Computed values

BSbO₄ (I-4, tetragonal) by GW (G₀W₀@PBE) → theoretical E_gap 4.9 eV
Ge2SnTiO6 (P4/mmm) by DFT (PBEsol) → ΔEf -1.6 eV/atom
Sn₄ZnS₅ (I4/mmm, tetragonal), at 4.5 GPa by r2SCAN+rVV10 → relative change in volume ΔV/V0 -9.070 %
ZrVS3Se (P3m1) by DFT-LDA → max. atomic spin moment ms 1.032 μ_B